Computed values

BiInO₃ (bismuth indium oxide) [R3c, #161] was studied in a fit to the RPA's screening (on r²SCAN's bands), where its inverse range of the screening equals 1.36 Å⁻¹.
Within a fit to the RPA's screening (on r²SCAN's bands), AlCu₂AgGeS₅ [Cc, #9] is found to have an inverse range of the screening of 1.27 Å⁻¹.